Calculated properties

We ran DFT-LDA on CdSnSe [P3m1] and found that its elastic stiffness constant C13 is 46.96 GPa, its elastic stiffness constant C33 is 83.02 GPa, its elastic stiffness constant C44 is 31.86 GPa, its Poisson's ratio from the Hill-averaged bulk and shear moduli is 0.321, its aggregate compressional wave velocity VP is 3.394 km s⁻¹ and its vt (polycrystal) is 1.743 km s⁻¹.
We ran r²SCAN on NbPdAl [P6_3/mmc] and found that its mass density is 7.958 g/cc, its mean nearest-neighbour distance is 2.629 Å, its lattice parameter a is 4.507 Å, its c-axis lattice parameter is 5.368 Å and its mean bond length between the Al site and its 11 nearest neighbours is 2.795 Å.
When CrIr [Pmma] is calculated with r²SCAN, the volume is 12.8 A^3/atom.
When SrNiF6 [R-3] (on the lattice of CaNiF6) is calculated with GW (G0W0@PBE), the computed E_gap is 4.52 eV.
We ran r²SCAN on thortveitite (Sc2Si2O7) [C2/m] (+1.5% biaxial strain in the (100) plane) and found that its longest O–X distance (X = first-shell neighbor) is 1.641 Å and its εzz (z normal to the (100) plane) is -1.218 %.
We ran PET-OMat-S (machine-learned potential) on Ta3MoAu2 [Amm2] and found that its shear modulus (VRH average) is 58.81 GPa, its Hill Young's modulus EH is 160.0 GPa, its highest zone-center phonon frequency of the computed cell is 196.2 cm^-1, its Poisson's ratio from the Hill-averaged bulk and shear moduli is 0.360, its aggregate compressional wave velocity VP is 4.047 km s⁻¹ and its vt (polycrystal) is 1.892 km s⁻¹.
We ran CAM-B3LYP on GeSi3 [Pmma] (+1% uniaxial strain along [100]) and found that its computed smallest valence-to-conduction band gap at the same k-point is 3.722 eV.
When In3Al2GaP6 [C2/m] is calculated with GGA-PBEsol, the volume is 18.2 A^3/atom.